Computed values

formula  symmetry  case  functional  remark  E_vac − E_F [eV]
Pd1 Te8 Ti1 Zr2  Pm, #6  2D form, 2 layers thick  r²SCAN+rVV10  -  4.86
(010)-oriented Ti1 Zn1 Zr4 surface  Cmmm, #65  12.9 Å slab  PBEsol  -  4.04
(110)-oriented Bi3 Sb1 Sc4 surface  P2/c, #13  10.6 Å slab  r2SCAN  -  4.24
VMo2CrN4  P3m1  (11-20) surface, 4.2 Å film  HSE06  -  4.07
MoPt5Cu4  P4/mmm  (101) surface, 8.2 Å film  HSE06  -  4.89
(100)-oriented Ni1 P3 Si2 surface  Imm2, #44  7.0 Å slab  LDA  -  5.49
Ba2Au2Sn  Immm  (010) surface, 12.8 Å film  r2SCAN  -  3.17
(110)-oriented fluorite-type PtSn2 surface  Fm-3m, #225  9.1 Å slab  vdW-DF3-opt1  doubtful  4.57
(11-20)-oriented Bi1 N2 Sn1 Ti4 surface  P-6m2, #187  8.0 Å slab  r2SCAN  -  3.80
(110)-oriented In3 Ir1 surface  Pnma, #62  13.9 Å slab  r2SCAN  -  4.25
(10-10)-oriented Au7 Cu2 surface  P-62m, #189  20.0 Å slab  r²SCAN+D3(BJ)  -  5.09
Mg2RhSi  P63/mmc  (10-10) surface, 7.2 Å film  LDA  -  3.97